DFT results

Compound	Symmetry	Case	Method	Theoretical band gap [eV]	expt.
CV$_2$	No. 164	+2% biaxial strain in the (11-20) plane, other dimensions held	HSE06 hybrid DFT	0.00	unstrained VC0.5 (alloy, orthorhombic, Pbcn): band gap 0 eV (a metal, no gap)
B$_6$NAs$_5$	No. 25	on the lattice of B6NP5	r2SCAN meta-GGA	0.33	-
SnZnRb$_2$Te$_4$	No. 121	on the lattice of Rb2CdSnTe4	DFT (PBEsol)	0.64	-
chalcopyrite SnZnAs$_2$	No. 122	+1.5% biaxial strain in the (001) plane, other dimensions held	N12	0.00	unstrained SnZnAs2 (chalcopyrite, I-42d): band gap 0.73 eV (at Γ)
AlGaBP$_3$	No. 8	-	M06-SX	1.58	-
WNi4	I4/m	-	HSE06 hybrid DFT	0.00	-
Bi$_2$Zn	No. 164	+5.4% shear strain between [1-100] and [0001]	HSE06 hybrid DFT	0.00	-
Co$_5$WNb$_2$	No. 44	-	r²SCAN+rVV10	0.00	-